Computed values

According to r2SCAN+SOC, the (110) facet of ZnAg₂Mg (Fm3̄m, No. 225) (slab thickness = 6.8 Å) has an average DOS within approximately ±0.2 eV of the Fermi level of 0.390 states/eV per atom.
At the WC level, the (100) surface of Y2Zn2Al (P4/mbm) (6.9 Å film) shows an average DOS within approximately ±0.2 eV of the Fermi level of 0.948 states/eV per atom.
At the r2SCAN level, the (110) surface of Fe2GeSi (P4/mmm) (3.9 Å film) shows an average DOS within approximately ±0.2 eV of the Fermi level of 0.676 states/eV per atom, a spin polarization near the Fermi level of -37.45 % and a largest atomic spin magnetic moment of 2.675 Bohr magnetons.
According to r2SCAN, the (110) facet of AlNiRuMn (F4̄3m, No. 216) (slab thickness = 4.1 Å) has an average DOS within approximately ±0.2 eV of the Fermi level of 0.681 states/eV per atom, a spin polarization near the Fermi level of 5.48 % and a largest atomic spin magnetic moment of 3.840 Bohr magnetons.